Simulation summary

PBEsol gives BeHgCd2S4 (R3m) (at the lattice parameters of BeHgZn2S4) (remark: doubtful) an average high-frequency dielectric constant of 7.024 and a mean long-wavelength refractive index of 2.650.
PBEsol predicts that BaHfAs2O8 (C2/m) has an average high-frequency dielectric constant of 3.300 and a mean long-wavelength refractive index of 1.817.
PBEsol gives TiSiC2 (P3m1) (remark: doubtful) an average high-frequency dielectric constant of 14.05, a lattice thermal conductivity at 300 K, averaged over x, y and z of 89.33 W/(m·K), a phonon thermal conductivity perpendicular to the c-axis at 300 K of 105.5 W/(m·K), a lattice thermal conductivity κL along c at 300 K of 56.89 W/(m·K), an average κL at 300 K (isotopically pure) of 95.60 W/(m·K) and a mean long-wavelength refractive index of 3.748.
PBEsol gives CsGeSb (P3m1) (remark: doubtful) an average high-frequency dielectric constant of 21.55 and a mean long-wavelength refractive index of 4.643.
r2SCAN+D3(BJ) gives Ti3GeN4O2 (P1) an average high-frequency dielectric constant of 5.078 and a mean long-wavelength refractive index of 2.253.
SOGGA predicts that Rb4AuICl2 (P2/m) has an average high-frequency dielectric constant of 2.822 and a mean long-wavelength refractive index of 1.680.
EV93 gives InGa2Al3P6 (P-4m2) an average high-frequency dielectric constant of 8.299 and a mean long-wavelength refractive index of 2.881.
PBEsol gives Ag3NbS2Se2 (Cmm2) an average high-frequency dielectric constant of 5.760 and a mean long-wavelength refractive index of 2.400.